Computed values

Calculations on D023 HfAl3 (I4/mmm) with G₀W₀@r2SCAN yield a hot-electron lifetime at 2 eV (G0W0) of 12.6 fs, a G0W0 electron inelastic scattering length at 2 eV of 6.6 nm, a G0W0 electron inelastic scattering length at 5 eV of 1.1 nm, a G0W0 hole lifetime at 2 eV of 11.4 fs and a hole IMFP at 2 eV (G0W0) of 6.3 nm.
Calculations on defect chalcopyrite Al2CdTe4 with HSEsol yield a low-frequency dielectric constant of 9.4.
Calculations on SrCeO3 (Pnma) with HSE06 hybrid DFT yield a theoretical direct band gap of 4.25 eV.
With Boltzmann equation in r2SCAN, we obtain for tetragonal VLaO4 a fractional contribution of intermode tunnelling to κ_ph at T = 300 K from the phonon Boltzmann equation in r2SCAN of 3.58 %, a κ_L,max/κ_L,min at 300 K (r2SCAN, BTE) of 1.40, a minimum principal component of κ_ph(300 K) from the BTE at the r²SCAN level of 7.13 W/m-K, an average phonon broadening relative to mode frequency at 300 K from the BTE with the r2SCAN functional of 1.84 % and an average lattice thermal conductivity at 300 K (r2SCAN) of 8.07 W/m-K.
Calculations on ZnNi2Tb2 (Immm, #71) with r2SCAN meta-GGA yield a compression modulus of 95 GPa.
With r2SCAN, with independent particles, we obtain for Be2Ru (P6_3/mmc, #194) a k_film(193 nm) of 1.67, a film refractive index at 193 nm of 1.32 and a film thickness required to reach an optical density of 3 at 193 nm of 66 nm.
Calculations on W2Si (I4/mcm, #140) with the Boltzmann equation for a metal (on r2SCAN's electron-phonon coupling, with PBEsol's spin-orbit correction) yield an electron mean free path λ at 300 K (r2SCAN, with any SOC correction) of 4.2 nm, an intrinsic (phonon-limited) resistivity ρ at 300 K of 24.87 uOhm cm, an electrical resistivity of a square nanowire 8 nm wide at 300 K (r2SCAN, with any SOC correction) of 23.6 uOhm cm, a Drude relaxation time at 300 K (r2SCAN, with any spin-orbit correction) of 6.7 fs, a maximum-to-minimum directional resistivity ratio from r2SCAN with any spin-orbit coupling correction of 1.88 and a phonon-limited resistivity at 300 K along the most conductive direction (r2SCAN, with any spin-orbit correction) of 17.11 uOhm cm.
With r2SCAN meta-GGA, we obtain for a D0a Cu3Ti(100) slab a surface energy σ of 1.94 J m⁻².